Mo2SSe3 in P3m1, neutral S-on-Se antisite (site 1 of 3), 24-atom cell, from the pure elements by MACE-MPA-0+D3(BJ) (machine-learned potential) → formation energy -0.4 eV
rhombohedral Al3Cd2CrS8 in R-3m, neutral nitrogen at an interstitial site, vs. pure elements, 28 atoms/cell by DFT-r2SCAN → formation energy 2.7 eV
hexagonal MgSnN2 (magnesium tin nitride) in P-6m2, neutral tin vacancy, vs. pure elements, 32 atoms/cell by DFT (LDA) (remark: doubtful: it includes the strain energy of another functional's geometry) → formation energy 6.8 eV
trigonal AlBNP in P3m1, neutral boron vacancy, vs. pure elements, 36 atoms/cell by PBE+D3 (remark: doubtful: it includes the strain energy of another functional's geometry) → formation energy 3.2 eV
HfNb2VC4 in R3m, neutral C vacancy (next to 3 Hf and 3 Nb), 32-atom cell, from the pure elements by DFT-PBE → formation energy 0.9 eV
trigonal AlIn2P3 in P3m1, neutral fluorine at an interstitial site, vs. pure elements, 24 atoms/cell by DFT-r2SCAN → formation energy -2.6 eV
Mg4HfN4 in P-43m, neutral Mg interstitial, 36-atom cell, from the pure elements by DFT-PBEsol (remark: doubtful) → formation energy -1.3 eV
tetragonal ZrSiS (zirconium silicon sulfide) in P4/nmm, neutral sulfur interstitial, vs. pure elements, 24 atoms/cell by PET-OMat-S (machine-learned potential) → formation energy 4.6 eV
α′-Ag3In in Pm-3m, neutral In vacancy, 32-atom cell, Ag-rich by MACE-MPA-0 (machine-learned potential) → formation energy 0.7 eV
tetragonal B2Mo3 in P4/mbm, neutral boron interstitial, 30-atom cell, B-rich growth conditions by PET-MAD-S 1.6 (machine-learned potential) → formation energy 2.3 eV
VPt3 in Pm-3m, neutral V vacancy, 32-atom cell, Pt-rich by SevenNet-0 (machine-learned potential) → formation energy 0.3 eV
InAlO3 in R3c, neutral Al-on-In antisite, 40-atom cell, from the pure elements by SevenNet-0 (machine-learned potential) → formation energy -3.2 eV
wurtzite boron phosphide, neutral copper at an interstitial site, 36-atom cell, B-rich growth conditions by DFT (LDA) → formation energy 4.6 eV
rhombohedral GeSSeSn in R3m, neutral selenium vacancy, vs. pure elements, 28 atoms/cell by rev-vdW-DF2 → formation energy 2.4 eV
monoclinic CoNi3Si8 in C2/m, neutral silicon vacancy (site 2 of 4), vs. pure elements, 36 atoms/cell by DFT-PBE → formation energy 1.0 eV
tetragonal HfNi2Si2 in I4/mmm, neutral hafnium on the nickel site, vs. pure elements, 25 atoms/cell by PET-OMat-S (machine-learned potential) → formation energy 2.4 eV